optB88-vdW gives Sc4Y3N7 in R3m, No. 160 (remark: doubtful: the gap is so narrow that the bands may be crossed or inverted) a calculated lowest direct bandgap of 0.716 eV.